First-principles data

formula, space group, functional, ΔEf [eV/atom]
Y6CO2N3, C2/m, r2SCAN, -2.21
SrAgSn, Imm2, r2SCAN, -0.58
Ba2MnPuO6 (barium manganese plutonium oxide), Fm-3m, r2SCAN+U, -2.98
RaLaF5 (radium lanthanum fluoride), C2/c, r2SCAN, -4.32
LaMn2Si2, Imma, r2SCAN, -0.51
Ti-Cu-Al compound Ti3Cu4Al2, P-3m1, r2SCAN, -0.29
LiNbTeO6, R3, r2SCAN, -2.00
Mg8PtGe2 (magnesium platinum germanide), C2/m, r2SCAN, -0.32
Ta4FeAs, P4/mcc, r2SCAN, -0.22
Sc6C2ON2, C2/m, r2SCAN, -1.72
Y-Cu-Ga compound YCu3Ga4, P4/mmm, r2SCAN, -0.32
PtRhS4 (platinum rhodium sulfide), C2/m, r2SCAN+rVV10, -0.46
C12H22B12Cl12N4, P-1, r2SCAN+rVV10, -0.45
RbThTcN4, P21/m, r2SCAN, -0.80
Sc-Pd-Al compound Sc4PdAl3, P4/mmm, r2SCAN, -0.59
CoNi2AuAl4, R-3m, r2SCAN, -0.50